First-principles data

| compound | symmetry | case | functional | calculated band-gap energy [eV] |
|---|---|---|---|---|
| tetragonal CuNpPO | P4/nmm | ε_[001] = +1.6%, uniaxial | r2SCAN meta-GGA | 0.00 |
| Ta4Pd | I4/m | at 10 GPa | WC | 0.00 |